{"compound": "YRhPb", "space_group": "P4/nmm", "method": "LDA", "density of states within about 0.4 eV of the Fermi level [states/eV per atom]": 0.744}
{"compound": "Ti3V3C4Si2", "space_group": "P3m1", "system": "on the lattice of Ti3Ta3C4Si2", "method": "rSCAN", "density of states within about 0.4 eV of the Fermi level [states/eV per atom]": 0.485}
{"compound": "CaAuZn2Sn", "space_group": "Fmm2", "method": "HSE06", "density of states within about 0.4 eV of the Fermi level [states/eV per atom]": 0.388}
{"compound": "platinum manganese", "space_group": "Pmma", "expt.": "MnPt (ordered): ordered moment 4.3 μB (for Mn, neutron diffraction)", "method": "WC", "density of states within about 0.4 eV of the Fermi level [states/eV per atom]": 0.646, "largest spin moment on one atom [μB]": 3.274}
{"compound": "Hf3ScTi4As4", "space_group": "I4mm", "system": "on the lattice of Hf3ScTi4P4", "method": "HSE06", "density of states within about 0.4 eV of the Fermi level [states/eV per atom]": 0.394}
{"compound": "Mg4IrCu", "space_group": "I422", "method": "LAK", "density of states within about 0.4 eV of the Fermi level [states/eV per atom]": 0.269}
{"compound": "ordered TiTe0.5Se2.5", "space_group": "Pm", "method": "HSE06+D3(BJ)", "density of states within about 0.4 eV of the Fermi level [states/eV per atom]": 0.125, "energy of mixing from TiSe3 and TiTe3 in the P21/m structure [meV/atom]": 11.64}
{"compound": "NiPd3Si8", "space_group": "Pm-3m", "method": "r2SCAN", "density of states within about 0.4 eV of the Fermi level [states/eV per atom]": 0.291}
{"compound": "Cr2Ru5Ir", "space_group": "I4/mmm", "method": "TASK", "remark": "not the ground state; doubtful", "density of states within about 0.4 eV of the Fermi level [states/eV per atom]": 1.031}
{"compound": "Ta2WPtSe8", "space_group": "P3m1", "method": "optB88-vdW", "density of states within about 0.4 eV of the Fermi level [states/eV per atom]": 0.561}
{"compound": "SnMoO4", "space_group": "I41md", "method": "BLYP", "remark": "not the ground state", "density of states within about 0.4 eV of the Fermi level [states/eV per atom]": 0.277, "spin polarisation near the Fermi level [%]": 29.92, "largest spin moment on one atom [μB]": 1.488}
{"compound": "Rh3Pd3Zn3InGa2", "space_group": "Cmm2", "method": "PBEsol", "density of states within about 0.4 eV of the Fermi level [states/eV per atom]": 0.344, "highest zone-centre vibration of the computed cell [cm⁻¹]": 237.7, "energy of mixing from RhPdZnGa and RhPdZnIn in the P4mm structure [meV/atom]": 17.74}
{"compound": "Sr2Ag6AlGa3", "space_group": "P-6m2", "method": "HSE06", "remark": "doubtful", "density of states within about 0.4 eV of the Fermi level [states/eV per atom]": 0.370}
{"compound": "Ge11C5", "space_group": "P3m1", "method": "BLYP", "density of states within about 0.4 eV of the Fermi level [states/eV per atom]": 0.149}
{"compound": "TaNbW8Mo2", "space_group": "Cm", "method": "LDA", "density of states within about 0.4 eV of the Fermi level [states/eV per atom]": 0.449}
{"compound": "Cu4AlGaS6", "space_group": "Cm", "system": "+1.2% biaxial strain in the (001) plane", "method": "PBEsol", "density of states within about 0.4 eV of the Fermi level [states/eV per atom]": 0.499, "energy relative to the unstrained cell [meV/atom]": 2.448, "mean in-plane stress, positive in tension [GPa]": 1.857}
{"compound": "Ag2Cu3Al2", "space_group": "C2/m", "method": "r2SCAN", "density of states within about 0.4 eV of the Fermi level [states/eV per atom]": 0.244}
{"compound": "AuAg2In", "space_group": "F222", "method": "PBEsol", "density of states within about 0.4 eV of the Fermi level [states/eV per atom]": 0.293}
{"compound": "Y4Ti4Si3Ge", "space_group": "I4mm", "method": "PBEsol", "density of states within about 0.4 eV of the Fermi level [states/eV per atom]": 1.084}
{"compound": "AgAu", "space_group": "Pmma", "method": "mBEEF", "density of states within about 0.4 eV of the Fermi level [states/eV per atom]": 0.260, "energy of mixing from Au and Ag in the P63/mmc structure [meV/atom]": -75.32}
{"compound": "ZrZnAl2", "space_group": "P4/mmm", "method": "r2SCAN+SOC", "density of states within about 0.4 eV of the Fermi level [states/eV per atom]": 0.239}
{"compound": "Pd3In", "space_group": "R-3m", "method": "PBEsol", "density of states within about 0.4 eV of the Fermi level [states/eV per atom]": 0.784, "highest zone-centre vibration of the computed cell [cm⁻¹]": 205.0}
{"compound": "Sr2Au4ZnAgAl4", "space_group": "C2/m", "system": "at 0.5 GPa", "method": "HSE06", "density of states within about 0.4 eV of the Fermi level [states/eV per atom]": 0.278}
{"compound": "Zr3S2", "space_group": "I4/mmm", "method": "LDA", "density of states within about 0.4 eV of the Fermi level [states/eV per atom]": 0.581}
{"compound": "Fe6BGe2", "space_group": "P-62m", "method": "LDA", "density of states within about 0.4 eV of the Fermi level [states/eV per atom]": 0.826, "spin polarisation near the Fermi level [%]": -45.66, "largest spin moment on one atom [μB]": 2.196}
{"compound": "Hf3NbAl2", "space_group": "C2/m", "method": "r2SCAN+SOC", "density of states within about 0.4 eV of the Fermi level [states/eV per atom]": 0.758}
{"compound": "FeIr3", "space_group": "P4/mmm", "system": "+0.75% biaxial strain in the (001) plane", "method": "r2SCAN", "density of states within about 0.4 eV of the Fermi level [states/eV per atom]": 0.924, "highest zone-centre vibration of the computed cell [cm⁻¹]": 220.9, "largest spin moment on one atom [μB]": 3.233, "energy relative to the unstrained cell [meV/atom]": 2.094, "mean in-plane stress, positive in tension [GPa]": 3.191}
{"compound": "La2ZnHgHf2As6", "space_group": "Pm", "method": "HSE03", "density of states within about 0.4 eV of the Fermi level [states/eV per atom]": 0.108}
{"compound": "Co4Ni5PtCu2", "space_group": "I4/mmm", "method": "PBEsol", "density of states within about 0.4 eV of the Fermi level [states/eV per atom]": 1.010, "spin polarisation near the Fermi level [%]": -57.70, "shear modulus (Hill average) [GPa]": 108.1, "Young's modulus (Hill average) [GPa]": 279.5, "highest zone-centre vibration of the computed cell [cm⁻¹]": 289.3, "largest spin moment on one atom [μB]": 1.748}
{"compound": "Ca3Fe2CuO6", "space_group": "C2/m", "method": "PBEsol", "density of states within about 0.4 eV of the Fermi level [states/eV per atom]": 0.399, "spin polarisation near the Fermi level [%]": -57.48, "shear modulus (Hill average) [GPa]": 60.48, "Young's modulus (Hill average) [GPa]": 154.7, "highest zone-centre vibration of the computed cell [cm⁻¹]": 595.8, "largest spin moment on one atom [μB]": 2.455}
{"compound": "CsCl-type RuSi", "space_group": "Pm-3m", "method": "PBEsol", "density of states within about 0.4 eV of the Fermi level [states/eV per atom]": 0.151, "shear modulus (Hill average) [GPa]": 118.1, "Young's modulus (Hill average) [GPa]": 310.1, "elastic constant C11 [GPa]": 535.7, "elastic constant C12 [GPa]": 146.4, "elastic constant C44 [GPa]": 83.52}
{"compound": "Sc4Ti2MgZnN2", "space_group": "I4/mmm", "method": "HISS", "density of states within about 0.4 eV of the Fermi level [states/eV per atom]": 0.382, "highest zone-centre vibration of the computed cell [cm⁻¹]": 565.3}